{"compound": "IrCuAl4", "space_group": "I422", "system": "Ru substituting for Ir, 1 in 4", "method": "GGA-PBEsol", "N(E) within ~0.4 eV of EF [states/eV per atom]": 0.425}
{"compound": "moncheite (PtTe2)", "system": "Br replacing Te, 1 out of 18", "method": "GGA-PBE", "N(E) within ~0.4 eV of EF [states/eV per atom]": 0.394}
{"compound": "TiTaV2C4", "space_group": "P2/c, No. 13", "system": "Cr replacing vanadium (site 2 of 2), with 12.5% chromium", "method": "r²SCAN", "N(E) within ~0.4 eV of EF [states/eV per atom]": 0.390, "spin polarization ratio near the Fermi energy [%]": 0.52, "total spin magnetic moment of the cell [μ_B]": 2.483, "largest atomic spin magnetic moment [μ_B]": 1.915}
{"compound": "Al3Mg", "space_group": "P6_3/mmc, No. 194", "method": "GGA-PBEsol", "N(E) within ~0.4 eV of EF [states/eV per atom]": 0.394, "highest Γ-point phonon frequency of the simulation cell [cm-1]": 315.0, "mixing energy relative to Mg and Al in the P63/mmc structure [meV per atom]": 2.519}
{"compound": "ZrN", "space_group": "Immm, No. 71", "method": "PW91", "N(E) within ~0.4 eV of EF [states/eV per atom]": 0.338}
{"compound": "WNbS2Se2", "space_group": "P3m1, No. 156", "system": "Cl replacing S (next to 3 Nb), 1 out of 8", "method": "optB88-vdW", "N(E) within ~0.4 eV of EF [states/eV per atom]": 0.291}
{"compound": "WGeSi", "space_group": "I4mm", "system": "neutral Ge-on-Si antisite, 27-atom cell", "method": "PW91", "N(E) within ~0.4 eV of EF [states/eV per atom]": 0.197}
{"compound": "TiZrCSe", "space_group": "R3m, No. 160", "system": "neutral Ti-on-Zr antisite defect, 28 atoms per supercell", "method": "GGA-PBEsol", "N(E) within ~0.4 eV of EF [states/eV per atom]": 0.397}
{"compound": "CSi7", "space_group": "P-4m2, No. 115", "system": "P replacing C, 1 out of 4", "method": "GFN1-xTB (tight binding)", "N(E) within ~0.4 eV of EF [states/eV per atom]": 0.122}
{"compound": "TiHf3Te8", "space_group": "P2/m, No. 10", "method": "optB88-vdW", "remark": "doubtful: the average over energy may be far from the value at the Fermi level itself, and can even change the other way", "N(E) within ~0.4 eV of EF [states/eV per atom]": 0.318}
{"compound": "cubic Laves phase Co2Ta", "system": "Zn replacing Co, 1 out of 16", "method": "GGA-PBE", "N(E) within ~0.4 eV of EF [states/eV per atom]": 1.394, "spin polarization ratio near the Fermi energy [%]": -4.62, "largest atomic spin magnetic moment [μ_B]": 0.158}
{"compound": "BaCu2Ga", "space_group": "R-3m", "system": "Ge substituting for Ga, 12.5% Ge", "method": "GGA-PBE", "N(E) within ~0.4 eV of EF [states/eV per atom]": 0.524}